Computed values

freestanding (100)-oriented nonpolar Pbcn Hf0.5Zr0.5O2 thin film with a thickness of 6 cation layers, indexed on a 4.9 × 5.7 × 5.2 Å cell, Hf and Zr in alternate planes, at -3% biaxial strain, bare by r²SCAN+rVV10 (remark: not checked against measurements; it may have no barrier to the lower form; only metastable) → in-plane surface stress τ in the direction of the 5.05 Å cell vector (positive in tension) 3.36 N/m, surface stress τ transverse to the 5.05 Å unit-cell edge (τ > 0 tensile) 8.71 N/m, absolute value of the shear surface stress τ_xy with x parallel to the 5.05 Å lattice vector 3.07 N/m